Computed values

PBEsol predicts that diindium sulfide in P-3m1, no. 164 (remark: without LO-TO splitting) has a highest zone-center phonon of 136 cm-1.

rVV10 gives Hf2ZrSSe5 in Cm, no. 8 ((001)-plane biaxial strain: -2%) a calculated band gap of 0.25 eV.